Computed values

When the band of the wag of SiH2 bonded to two O (mixed with the antisymmetric Si-O stretch of O bonded to Ga and Si; one mode per cell) at the reacting site after the step O-H* + O-SiH2(NHtBu)* → (O)2SiH2* + tBuNH2 (earlier: SiH2(NHtBu)2 binds at O-H and loses NHtBu as tBuNH2) on InGaZnO4 (amorphous, surface OH: 6.9 nm⁻²) (supercell cross-section 1.2 nm²) is calculated with r²SCAN+rVV10 (remark: such values missed their lab check in r2SCAN+rVV10; one small patch, and a learned potential made the glass; the product may have lower forms), the harmonic frequency ω is 938 1/cm.
We ran DFT (r2SCAN) on scandium-site palladium (PdSc) in ScAl7N8 (space group Cm) (ordered alloy) and found that its net atomic charge of Pd from Bader analysis, defect charge state +3 is 1.07 e, its net atomic charge of Pd from Bader analysis, defect charge state +2 is 0.98 e, its net atomic charge of Pd from Bader analysis, defect charge state +1 is 0.86 e, its net atomic charge of Pd from Bader analysis, defect charge state 0 is 0.73 e, its net atomic charge of Pd from Bader analysis, defect charge state -1 is 0.53 e and its net atomic charge of Pd from Bader analysis, defect charge state -2 is 0.14 e.